Simulation summary

Calculations on a C atom (in C8H19HfN2O2; bonded to 2 H, N and C; one of 2 alike) of the adsorbed product of the step O-Hf(NEtMe)3* + AcOH → O-Hf(NEtMe)2(OAc)* + HNEtMe (earlier: Hf(NEtMe)4 binds at O-H and loses NEtMe as HNEtMe) on OH-terminated α-cristobalite SiO$_{2}$(101) bearing 4.9 single Si–OH groups per square nanometer (coverage 0.61 per nm²) with HSE06 ΔSCF on r2SCAN+rVV10 geometries (remark: not checked against measurements; the product may have lower forms) yield a XPS chemical shift of C 1s vs. C bonded to 2 H, N and C in Hf(NEtMe)4(g) of -0.26 eV.
With PBEsol ΔSCF on r2SCAN+rVV10 geometries, we obtain for a C atom (bonded to 2 F and C, and to Si of the surface) of intact adsorbed hexafluorobutadiene on bare (0001)-oriented β-Si$_{3}$N$_{4}$ surface (coverage 0.67 per nm²) (remark: not checked against measurements; the surface is metastable, as it has a lower form; at best metastable, as a reacted form is lower) a chemical shift ΔE$_{b}$ of the carbon 1s binding energy relative to carbon bonded to 2 fluorine atoms and to carbon in C$_{4}$F$_{6}$ vapour of -1.76 eV.
With r2SCAN ΔSCF on r2SCAN+rVV10 geometries, we obtain for a C atom (in C2H6N; bonded to 3 H and N; one of 2 alike) of the adsorbed product of the step Ti(NMe2)4 → Ti(NMe2)3* + NMe2* on Ru(0001) (clean surface) (coverage 0.99 per nm²) (remark: not checked against measurements; the product may have lower forms) a core-level C 1s binding-energy shift (relative to C bonded to 3 H and N in gaseous Ti(NMe2)4, a mean over 8 such atoms, after adding the adsorbate-free surface's work function) of -0.53 eV, an initial-state part of the C 1s shift (relative to C bonded to 3 H and N in gaseous Ti(NMe2)4, a mean over 8 such atoms, after adding the adsorbate-free surface's work function) of 1.90 eV and a final-state (screening) part of the C 1s shift (relative to C bonded to 3 H and N in gaseous Ti(NMe2)4, a mean over 8 such atoms, after adding the adsorbate-free surface's work function) of -2.43 eV.
With HSE06 ΔSCF on r2SCAN+rVV10 geometries, we obtain for a C atom (in C5CrO5; bonded to O and Cr; C-O 1.14 Å, C-Cr 1.93 Å; one of 4 alike) of the adsorbed product of the step Cr(CO)6 → Cr(CO)5* + CO on OH-terminated m-HfO$_{2}$($\bar{1}$11) (terminal OH: 2.3 nm⁻², bridging OH: 2.3 nm⁻²) (coverage 0.76 per nm²) (remark: not checked against measurements; the product may have lower forms; less sure, as electrons probably drifted into a level that the hole pulls down) a ΔBE(C 1s) vs. C bonded to O and Cr in Cr(CO)$_{6}$(g) of -1.10 eV.